DFT results

r2SCAN gives monoclinic Ba$_{2}$Pt$_{2}$In$_{3}$ (C2/m) a main component V$_{zz}$ of the EFG tensor at Ba of -16.6 ×10²¹ V/m², an EFG asymmetry parameter η at the Ba site of 0.50, a magnitude of the Ba quadrupole coupling constant of 94.5 MHz and a Ba NQR frequency ν$_{NQR}$ (highest line) of 49.2 MHz.
r²SCAN+rVV10 predicts that orthorhombic K$_{3}$InAs$_{2}$ (Ibam) has a hole effective mass along c of 1.7 m_e, an effective mass of holes in the a direction of 2.3 m_e and a hole mass along the b-axis of 12 m_e.